formula, case, method, remark, energy of the activated complex (ref. charge-neutral passivated site alone and free H2) [eV]
O-Hf3 dangling bond near the amorphous-HfO2/monolayer-WS2 heterointerface, "1.8 Å into the amorphous HfO2 from interface 1, total charge 0, reaction: O-H + H′2 → O-H′ + HH′", HISS, "one path at one site in one model; an end point may not be fully relaxed; more than one step, with one saddle converged; not checked against measurements", 1.26
"threefold-coordinated Ga with a dangling bond, bonded to two As and one O, near the interface of Al2O3 on the Ga-terminated GaAs(001) surface", "0.8 Å into the GaAs from interface 1, the upper cation-terminated (001) face of GaAs against Al2O3, total charge 0, reaction: among the atoms of Ga-H + H′2, a step that breaks Al-H and H-H and forms Ga-H and H-H", HISS, one path at one site in one model; a more direct path may be much lower; a doubtful saddle; no saddle lies above both ends; not checked against measurements, 1.67